First-principles data

Task: estimate the DFT (r2SCAN) result for Ti₂N₂O in I4/mmm (on the lattice of Zr2N2O).
Answer: calculated smallest direct gap 1.395 eV